Computed values

r²SCAN gives YRhSi₃ in I4mm, No. 107 (treated as non-magnetic) a formation energy of -0.8 eV per atom.